{"compound": "amorphous TiO2 with 4.1 OH per nm²", "system": "reaction O-H* + Ru(EtCp)2 → O-Ru(EtCp)* + EtCpH (Ru(EtCp)2 = bis(ethylcyclopentadienyl)ruthenium) at a full inhibitor layer of aniline (bound by aniline + OH* → C6H6N* + H2O; 2.7 per nm²), 1.46 nm² cell, gas at 10 Pa", "method": "transition-state theory on optB88-vdW//r2SCAN+rVV10", "remark": "not checked against measurements; one patch of a glass that a learned potential made; with estimated vibrations", "log10 of the net rate per site in s⁻¹, ignoring competing reactions (150 °C)": -16.4, "log10 of the net rate per site in s⁻¹, ignoring competing reactions (250 °C)": -12.2, "log10 of the net rate per site in s⁻¹, ignoring competing reactions (350 °C)": -10.5}